Crystal & Space group & Functional & Result \\
\hline
LaPt$_3$Si & P4mm & r²SCAN & theoretical density 13.33 g/cm3; energy relative to competing phases -51 meV/atom; atomization energy per atom 6.30 eV/atom; density of states at the Fermi energy 0.62 per eV per atom \\
Th2AlSi2 & P4/mbm & r²SCAN & theoretical density 8.14 g/cm3; energy relative to competing phases 63 meV/atom; atomization energy per atom 5.56 eV/atom; density of states at the Fermi energy 0.60 per eV per atom \\
Na$_2$PtTe$_2$ & Cmc2$_1$ & r2SCAN+rVV10 & theoretical density 6.16 g/cm3; energy relative to competing phases 24 meV/atom; atomization energy per atom 3.46 eV/atom \\
CaBiVO$_5$ & Pbca & r2SCAN+U & theoretical density 5.31 g/cm3; energy relative to competing phases -37 meV/atom \\
K2NiF4-type Sr$_2$MnO$_4$ & - & r²SCAN & theoretical density 5.47 g/cm3; energy relative to competing phases -5 meV/atom; atomization energy per atom 5.37 eV/atom \\
Mg2V4O9 & C2/c & r2SCAN+U & theoretical density 4.36 g/cm3 \\
Hf$_3$CuO & Cmcm & r²SCAN & theoretical density 12.97 g/cm3; energy relative to competing phases 31 meV/atom; atomization energy per atom 6.37 eV/atom; density of states at the Fermi energy 0.77 per eV per atom \\
KTi12Se16 & P-1 & r²SCAN & theoretical density 5.04 g/cm3; energy relative to competing phases -14 meV/atom; atomization energy per atom 4.76 eV/atom; density of states at the Fermi energy 0.26 per eV per atom \\
silicon monoselenide & Pnma & r2SCAN+rVV10 & theoretical density 4.03 g/cm3; energy relative to competing phases 405 meV/atom; atomization energy per atom 3.73 eV/atom \\
Ga4Ge3O12 & P-1 & r2SCAN+rVV10 & theoretical density 6.36 g/cm3; energy relative to competing phases 126 meV/atom; atomization energy per atom 4.98 eV/atom \\
SeI$_3$ & C2/m & optB86b-vdW & theoretical density 4.81 g/cm3; energy relative to competing phases -2 meV/atom \\
YBiO4 & P2/c & r²SCAN & theoretical density 7.61 g/cm3; energy relative to competing phases -7 meV/atom; atomization energy per atom 5.14 eV/atom \\
Nb$_3$Mo$_2$ & I4/mmm & r²SCAN & theoretical density 9.23 g/cm3; energy relative to competing phases -1 meV/atom; atomization energy per atom 6.23 eV/atom; density of states at the Fermi energy 0.63 per eV per atom \\
Ag$_2$CdSiTeS$_3$ & Cm & r²SCAN & theoretical density 4.98 g/cm3; energy relative to competing phases 72 meV/atom; atomization energy per atom 3.29 eV/atom \\
hexagonal yttrium indium oxide & P6$_3$cm & r²SCAN & theoretical density 5.97 g/cm3; energy relative to competing phases 4 meV/atom; atomization energy per atom 5.87 eV/atom \\
Cs2NaTlF6 & Fm-3m & r²SCAN & theoretical density 5.55 g/cm3; energy relative to competing phases -37 meV/atom; atomization energy per atom 3.67 eV/atom \\
TlNbSe2 & P-6m2 & r²SCAN & theoretical density 8.18 g/cm3; energy relative to competing phases -13 meV/atom; atomization energy per atom 4.25 eV/atom; density of states at the Fermi energy 0.32 per eV per atom \\
NaLiB$_2$N$_2$H$_{10}$ & P$\bar{1}$ & r²SCAN & theoretical density 1.07 g/cm3; energy relative to competing phases 34 meV/atom; atomization energy per atom 3.43 eV/atom \\
Mg$_8$ZnN$_6$ & Fmmm & r²SCAN & theoretical density 2.33 g/cm3; energy relative to competing phases 145 meV/atom; atomization energy per atom 3.62 eV/atom \\
C2S7Cl6 & P-1 & r2SCAN+rVV10 & theoretical density 2.07 g/cm3; energy relative to competing phases 95 meV/atom; atomization energy per atom 3.09 eV/atom \\
V$_2$Cr$_2$C$_3$ & Cmcm & r²SCAN & theoretical density 6.12 g/cm3; energy relative to competing phases 94 meV/atom; atomization energy per atom 5.85 eV/atom; density of states at the Fermi energy 0.51 per eV per atom \\
Nb$_6$PtIn & Pm$\bar{3}$ & r²SCAN & theoretical density 10.04 g/cm3; energy relative to competing phases 35 meV/atom; atomization energy per atom 6.08 eV/atom; density of states at the Fermi energy 1.54 per eV per atom \\
EuTi$_2$Bi$_2$O & P4/mmm & r²SCAN & theoretical density 8.31 g/cm3; energy relative to competing phases 39 meV/atom; atomization energy per atom 4.50 eV/atom; density of states at the Fermi energy 0.23 per eV per atom \\
CoCu$_8$ & P$\bar{3}$m1 & r²SCAN & theoretical density 9.19 g/cm3; energy relative to competing phases 32 meV/atom; atomization energy per atom 3.95 eV/atom; density of states at the Fermi energy 0.36 per eV per atom \\
Ba$_3$ScB$_9$O$_{18}$ & P6$_3$/m & r²SCAN & theoretical density 3.83 g/cm3; energy relative to competing phases 1 meV/atom; atomization energy per atom 6.70 eV/atom \\
CuP4Se4I & Cmce & r2SCAN+rVV10 & theoretical density 3.84 g/cm3; energy relative to competing phases -35 meV/atom; atomization energy per atom 3.22 eV/atom \\
BeAl$_2$SiN$_4$ & Pc & r2SCAN+rVV10 & theoretical density 3.28 g/cm3; energy relative to competing phases 20 meV/atom; atomization energy per atom 5.97 eV/atom \\
Ni4AlGe3 & Cm & r²SCAN & theoretical density 7.57 g/cm3; energy relative to competing phases 51 meV/atom; atomization energy per atom 4.55 eV/atom; density of states at the Fermi energy 0.46 per eV per atom \\
Al$_2$SnTe & I$\bar{4}$2d & r2SCAN+rVV10 & theoretical density 4.15 g/cm3; energy relative to competing phases 82 meV/atom; atomization energy per atom 3.50 eV/atom \\
Sr$_3$Cd$_2$Sb$_4$ & C2/m & r²SCAN & theoretical density 5.62 g/cm3; energy relative to competing phases 6 meV/atom; atomization energy per atom 2.86 eV/atom; density of states at the Fermi energy 0.13 per eV per atom \\
Cd3In2Se6 & R3 & r²SCAN & theoretical density 5.32 g/cm3; energy relative to competing phases 20 meV/atom; atomization energy per atom 2.84 eV/atom \\
ThNi$_5$ & P6/mmm & r²SCAN & theoretical density 10.60 g/cm3; energy relative to competing phases -55 meV/atom; atomization energy per atom 5.23 eV/atom; density of states at the Fermi energy 0.78 per eV per atom \\